{"compound": "LaPdSn", "space_group": "P-62m", "method": "r²SCAN", "CIE L*": 77, "colour parameter a*": 1, "b* coordinate in CIELAB colour space": 3, "CIELAB chroma": 4}
{"compound": "tetragonal Hf-Zr-Pt-Zn compound HfZrPt4Zn2", "space_group": "P4/mmm", "method": "r²SCAN", "CIE L*": 79, "colour parameter a*": -1, "b* coordinate in CIELAB colour space": 0.00, "CIELAB chroma": 1}
{"compound": "orthorhombic Ti3MoC3 (titanium molybdenum carbide)", "space_group": "Cmcm", "method": "r²SCAN", "CIE L*": 75, "colour parameter a*": 1, "b* coordinate in CIELAB colour space": 2, "CIELAB chroma": 3}
{"compound": "rhombohedral Sc8Si3Te4Se", "space_group": "R-3m", "method": "r²SCAN", "CIE L*": 68, "colour parameter a*": 6, "b* coordinate in CIELAB colour space": 1, "CIELAB chroma": 6}
{"compound": "tetragonal Ga-Al-Sn compound Ga6AlSn", "space_group": "P4/mmm", "method": "r²SCAN", "CIE L*": 96, "colour parameter a*": 0.00, "b* coordinate in CIELAB colour space": 0.00, "CIELAB chroma": 0.00}
{"compound": "tetragonal V-Ni-Zn compound VNiZn2", "space_group": "P4/mmm", "method": "r²SCAN", "CIE L*": 79, "colour parameter a*": 1, "b* coordinate in CIELAB colour space": -1, "CIELAB chroma": 2}
{"compound": "orthorhombic Ba-Cu-In compound BaCu3In3", "space_group": "Pmmn", "method": "r²SCAN", "CIE L*": 79, "colour parameter a*": 5, "b* coordinate in CIELAB colour space": -1, "CIELAB chroma": 5}
{"compound": "BaAgS5", "space_group": "C2/c", "method": "r²SCAN+rVV10", "CIE L*": 49, "colour parameter a*": -1, "b* coordinate in CIELAB colour space": -5, "CIELAB chroma": 6}
{"compound": "rhombohedral Sc2SeBr2", "space_group": "R-3m", "method": "r²SCAN+rVV10", "CIE L*": 77, "colour parameter a*": -27, "b* coordinate in CIELAB colour space": 53, "CIELAB chroma": 59}
{"compound": "monoclinic Zr-Ni compound Zr2Ni7", "space_group": "C2/m", "method": "r²SCAN", "CIE L*": 81, "colour parameter a*": 2, "b* coordinate in CIELAB colour space": 3, "CIELAB chroma": 4}
{"compound": "orthorhombic Cu-Ag-Au compound CuAgAu4", "space_group": "Cmmm", "method": "r²SCAN", "CIE L*": 85, "colour parameter a*": 5, "b* coordinate in CIELAB colour space": 11, "CIELAB chroma": 12}
{"compound": "orthorhombic CaLaPd2Ge4 (calcium lanthanum palladium germanide)", "space_group": "Amm2", "method": "r²SCAN", "CIE L*": 73, "colour parameter a*": 3, "b* coordinate in CIELAB colour space": 2, "CIELAB chroma": 4}
{"compound": "Ni3Bi4", "space_group": "C2/m", "method": "r²SCAN", "CIE L*": 82, "colour parameter a*": 2, "b* coordinate in CIELAB colour space": 3, "CIELAB chroma": 4}
{"compound": "tetragonal Ba-Pd-Ga compound BaPd4Ga4", "space_group": "I4/m", "method": "r²SCAN", "CIE L*": 80, "colour parameter a*": 2, "b* coordinate in CIELAB colour space": 8, "CIELAB chroma": 9}
{"compound": "Ba2Au17", "space_group": "R-3m", "method": "r²SCAN", "CIE L*": 81, "colour parameter a*": 5, "b* coordinate in CIELAB colour space": 15, "CIELAB chroma": 16}
{"compound": "ScPtZn", "space_group": "Cmcm", "method": "r²SCAN", "CIE L*": 74, "colour parameter a*": 2, "b* coordinate in CIELAB colour space": 11, "CIELAB chroma": 11}
{"compound": "rhombohedral Y-Au-Zn compound Y2AuZn16", "space_group": "R3m", "method": "r²SCAN", "CIE L*": 80, "colour parameter a*": 0.00, "b* coordinate in CIELAB colour space": -5, "CIELAB chroma": 5}
{"compound": "orthorhombic Ca-Ag-Ga compound Ca2Ag4Ga5", "space_group": "Immm", "method": "r²SCAN", "CIE L*": 83, "colour parameter a*": -1, "b* coordinate in CIELAB colour space": 2, "CIELAB chroma": 2}
{"compound": "cubic W-Mn compound W3Mn", "space_group": "Pm-3n", "method": "r²SCAN", "CIE L*": 83, "colour parameter a*": 1, "b* coordinate in CIELAB colour space": 4, "CIELAB chroma": 4}
{"compound": "monoclinic Sc2Se (scandium selenide)", "space_group": "C2/m", "method": "r²SCAN", "CIE L*": 70, "colour parameter a*": -1, "b* coordinate in CIELAB colour space": 5, "CIELAB chroma": 6}
{"compound": "Y4Pt2In5", "space_group": "P2/m", "method": "r²SCAN", "CIE L*": 78, "colour parameter a*": 0.00, "b* coordinate in CIELAB colour space": 5, "CIELAB chroma": 5}
{"compound": "monoclinic Ca-Au-Ga compound CaAu11Ga", "space_group": "C2/m", "method": "r²SCAN", "CIE L*": 84, "colour parameter a*": 1, "b* coordinate in CIELAB colour space": 14, "CIELAB chroma": 14}
{"compound": "cubic Co-Cu compound CoCu7", "space_group": "Fm-3m", "method": "r²SCAN", "CIE L*": 88, "colour parameter a*": 0.00, "b* coordinate in CIELAB colour space": 9, "CIELAB chroma": 9}
{"compound": "Ba2La3Si7", "space_group": "P-62m", "method": "r²SCAN", "CIE L*": 75, "colour parameter a*": -1, "b* coordinate in CIELAB colour space": 6, "CIELAB chroma": 6}
{"compound": "tetragonal KCo2S2 (potassium cobalt sulfide)", "space_group": "I4/mmm", "method": "r²SCAN", "CIE L*": 62, "colour parameter a*": -20, "b* coordinate in CIELAB colour space": 8, "CIELAB chroma": 21}
{"compound": "rhombohedral Sc-Pd-Al compound ScPd4Al3", "space_group": "R-3m", "method": "r²SCAN", "CIE L*": 76, "colour parameter a*": -1, "b* coordinate in CIELAB colour space": 5, "CIELAB chroma": 5}
{"compound": "Pd5Pt6Sb", "space_group": "Immm", "method": "r²SCAN", "CIE L*": 86, "colour parameter a*": 1, "b* coordinate in CIELAB colour space": 5, "CIELAB chroma": 5}
{"compound": "rhombohedral La2NSe", "space_group": "R3m", "method": "r²SCAN", "CIE L*": 53, "colour parameter a*": 2, "b* coordinate in CIELAB colour space": -5, "CIELAB chroma": 6}
{"compound": "Ti4GaAsN2", "space_group": "P-6m2", "method": "r²SCAN", "CIE L*": 79, "colour parameter a*": -2, "b* coordinate in CIELAB colour space": 2, "CIELAB chroma": 3}
{"compound": "rhombohedral LaPdO3 (lanthanum palladium oxide)", "space_group": "R-3c", "method": "r²SCAN", "CIE L*": 64, "colour parameter a*": 1, "b* coordinate in CIELAB colour space": 23, "CIELAB chroma": 23}
{"compound": "KTl2IrBr8", "space_group": "P2/m", "method": "r²SCAN+rVV10", "CIE L*": 44, "colour parameter a*": 5, "b* coordinate in CIELAB colour space": -5, "CIELAB chroma": 7}
{"compound": "tetragonal Ba2AgO2Cl2", "space_group": "I4/mmm", "method": "r²SCAN", "CIE L*": 43, "colour parameter a*": -9, "b* coordinate in CIELAB colour space": 19, "CIELAB chroma": 21}